Calculated properties

Q: What does harmonic transition-state theory on rev-vdW-DF2 give for the reaction Al(CH3CH(CH2)CH3)(Cp)* → Al(CH3CH(CH2)CH3)* + (Cp)* on Al/Rh-terminated RhAl(110) (remark: this method missed its lab check on barriers)?
A: The decadic logarithm of the forward rate coefficient in s⁻¹ at 200 °C is 10.7, the decadic logarithm of the forward rate coefficient in s⁻¹ at 300 °C is 11.2, the decadic logarithm of the forward rate coefficient in s⁻¹ at 400 °C is 11.5 and the log10 of the backward rate constant in site⁻¹ s⁻¹ at 300 °C and unit coverages is 9.6.